r2SCAN meta-GGA run on Ba₂Zn₄InSi₃ in P4̄m2, #115 finished: absolute value of the nuclear quadrupole coupling constant of indium = 344 MHz, position of the highest-frequency peak in the indium NQR spectrum = 57.3 MHz
HSE06 hybrid DFT run on Tl₂AgAsCl₆ in I4/m, #87 finished: calculated Eg^dir = 3.33 eV, calculated band gap in the presence of spin-orbit coupling = 2.35 eV, calculated direct gap Eg,dir with spin-orbit coupling included = 3.29 eV
r2SCAN meta-GGA run on Cs3Ac3PuO8 in R-3m finished: electron effective mass along c = 20 m0
r2SCAN meta-GGA run on Ag₃Te₂ in Ibam, #72 finished: product of resistivity and electron mean free path along the least favourable axis = 58.3 ×10⁻¹⁶ Ω m²
r2SCAN meta-GGA run on Ga₃Sn₅ in Cmmm, #65 finished: unscreened Drude plasma frequency ħω_p = 10.07 eV, minimum principal-axis bare plasma energy ħω_p,min = 9.77 eV, position of the lowest plasmon resonance = 13.39 eV, plasmonic figure of merit −ε′/ε″ at 633 nm = 1.2, solar absorptivity of the opaque material = 12 %, fraction of daylight transmitted by a 10-nm-thick film = 9 %
r²SCAN+U run on CsFe(SeO₄)₂ in P3̄m1, #164 finished: in-plane (ab) hole effective mass = 6.0 m0, effective mass of holes in the c direction = 9.3 m0
r2SCAN meta-GGA run on RbPuO₄ in P2₁/c, #14 finished: average volume per atom = 17.0 A^3/atom
HSE06 hybrid DFT run on cesium acetylide (Cs₂C₂) in P6̄2m, #189 finished: calculated Eg^dir = 4.17 eV, calculated band gap in the presence of spin-orbit coupling = 4.11 eV
r²SCAN+rVV10 shifted to the HSE06 gap run on Rb3Tm2SbTe6 in C2/m (remark: 4f levels left out) finished: calculated excess of the optical onset over the energy gap = 0.12 eV, direct absorption onset at α = 10 μm⁻¹ = 2.62 eV, absorption coefficient at 589 nm from direct transitions = 0.00 per μm, ideal solar cell efficiency for a 0.5 μm thick absorber with direct absorption only = 9.7 %
r²SCAN+U shifted to the HSE06 gap run on Y3FeO6 in Cmc21 finished: static refractive index n(0) = 1.96, clamped-ion dielectric permittivity ε(∞) = 3.84, real part of the complex refractive index at 589 nm = 2.00, Δn (long-wavelength limit) = 0.040, birefringence at 589 nm = 0.044, V-number = 35
r²SCAN+rVV10 run on Cs₄Pa₃US₁₂ in Im3̄m, #229 finished: electric field gradient (EFG) Vzz at cesium nuclei = -0.33 ×10²¹ V/m², EFG asymmetry parameter η at the Cs site = 0.00, absolute value of the nuclear quadrupole coupling constant of cesium = 0.028 MHz, position of the highest-frequency peak in the cesium NQR spectrum = 0.006 MHz
r2SCAN meta-GGA run on Ca3Zn2 in Immm finished: unscreened Drude plasma frequency ħω_p = 4.25 eV, minimum principal-axis bare plasma energy ħω_p,min = 2.30 eV, position of the lowest plasmon resonance = 10.46 eV, plasmonic figure of merit −ε′/ε″ at 633 nm = 1.4, solar absorptivity of the opaque material = 28 %, fraction of daylight transmitted by a 10-nm-thick film = 46 %
r²SCAN+rVV10 shifted to the HSE06 gap run on Rb₃SmCl₆ in P2₁/c, #14 (remark: 4f levels left out) finished: direct absorption onset at α = 1 μm⁻¹ = 6.81 eV, calculated excess of the optical onset over the energy gap = 0.09 eV, direct absorption onset at α = 10 μm⁻¹ = 6.93 eV, absorption coefficient at 589 nm from direct transitions = 0.00 per μm, ideal solar cell efficiency for a 0.5 μm thick absorber with direct absorption only = 0.0 %
r2SCAN meta-GGA run on MgMn2AlGe2 in P4mm finished: ωp = 3.43 eV, root mean square (RMS) electron velocity on the Fermi surface = 4.60 ×10⁵ m/s, ρλ = 20.4 ×10⁻¹⁶ Ω m², smallest principal plasma frequency = 2.36 eV, maximum plasma frequency = 3.86 eV, resistivity scaling figure of merit ρλ for the best axis = 16.7 ×10⁻¹⁶ Ω m²
r2SCAN meta-GGA run on Ag₄Zn₃Ga₄ in Pmmm, #47 finished: ωp = 6.99 eV, root mean square (RMS) electron velocity on the Fermi surface = 10.5 ×10⁵ m/s, ρλ = 11.4 ×10⁻¹⁶ Ω m², smallest principal plasma frequency = 5.81 eV, maximum plasma frequency = 7.64 eV, resistivity scaling figure of merit ρλ for the best axis = 9.49 ×10⁻¹⁶ Ω m²
r2SCAN meta-GGA run on PbLa₂S₄ in I4̄2d, #122 finished: average volume per atom = 24.5 A^3/atom